DFT results

compound; space group; system; method; remark; CBM depth below vacuum [eV]
MoSTe; -; sheet; HISS; -; 3.89
trigonal Br6Li2Pd; No. 162; sheet, 2 monolayers; HSEsol; -; 5.63
rhombohedral HgMgTe2(11-20); No. 160; 4.6-Å-thick slab; PBEsol; -; 3.52
LiPoO2Br; P21/m; (001) surface, 14.3 Å film; r2SCAN; -; 3.91
monoclinic BeCuGaSe3(010); No. 8; 7.7-Å-thick slab; r2SCAN; -; 3.64
monoclinic Ag2SiTe3(010); No. 9; 6.6-Å-thick slab; HISS+SOC; -; 5.17
monoclinic Ge4SiSn(010); No. 8; H-passivated thin film, t = 8.2 Å; HSE06; -; 3.11
monoclinic AlCl4Ga(001); No. 14; 14.1-Å-thick slab; HSE12; -; 2.21
Sr2Cu2HfSe5; C2/m; (010) surface, 8.0 Å film; r2SCAN; -; 2.98
rhombohedral GeSb2Se4; No. 160; sheet, 1L; LAK; doubtful; 5.17
RbSbTe2; R3m; (11-20) surface, 6.7 Å film; HISS; -; 3.26
trigonal FeIO6Sr(11-20); No. 149; 10.4-Å-thick slab; BLYP; not the ground state; 4.88
InAl3N2As2; P3m1; (11-20) surface, 5.5 Å film; HSE12s; doubtful: this k-mesh is coarse for a metal; 4.23
monoclinic O4SrW(010); No. 13; 5.8-Å-thick slab; r2SCAN; -; 2.15
monoclinic CdMg2Se4Zn(010); No. 8; 6.3-Å-thick slab; LDA; -; 3.84
ScInZnSe3; P21/m; (100) surface, 14.6 Å film; WC; -; 3.89
trigonal MgN2Zn2(10-11); No. 164; 7.7-Å-thick slab; HSEsol; -; 3.06
TlSe-type InGaSe2; I4/mcm; (100) surface, 4.1 Å film; PBEsol; -; 5.22
CdZn2S3; Imm2; (100) surface, 7.7 Å film; rev-vdW-DF2; -; 4.14
tetragonal AgBO4Zn2(100); No. 121; 11.8-Å-thick slab; LAK; -; 5.57
Ag2MnCr2S6; C2/m; (010) surface, 10.2 Å film; LDA; -; 4.97
tetragonal BaCa2OSb2Sr(100); No. 107; 9.6-Å-thick slab; r2SCAN; -; 2.05
F6FeY; -; sheet; r2SCAN+rVV10; -; 5.97
orthorhombic CNSTl(010); No. 57; 16.7-Å-thick slab; HSE06; -; 3.29
InAl4Sb5; I-4; (100) surface, 14.8 Å film; r2SCAN; -; 4.38
NdH2O2Cl; P21/m; (010) surface, 3.8 Å film; HSE06; -; 1.80
monoclinic F6Mn2Sr(010); No. 12; 4.1-Å-thick slab; HSE06; not the ground state; 2.11
orthorhombic HfIn2O5(001); No. 63; 16.1-Å-thick slab; r2SCAN+D3(BJ); -; 3.64
monoclinic Ga2MnO4(110); No. 12; 14.3-Å-thick slab; LDA; not the ground state; 4.50
trigonal Cs2H6Si(11-20); No. 164; 11.5-Å-thick slab; LDA; -; 2.25
LiSrBi; Pnma; (100) surface, 16.2 Å film; PBEsol; -; 3.18
Cs2SnCl2At2; I4/mmm; (100) surface, 11.1 Å film; TM; -; 2.79